{"compound": "R-stacked 2L-WS₂ halfway along the sliding coordinate connecting the AbA BcB and AbA CaC states", "system": "stacking listed bottom to top, anions in uppercase", "method": "rev-vdW-DF2 in Quantum ESPRESSO on VASP's geometries", "remark": "not checked against measurements; sensitive to the choice of valence shells", "energy relative to AbA BcB stacking [meV per unit cell]": 14.90}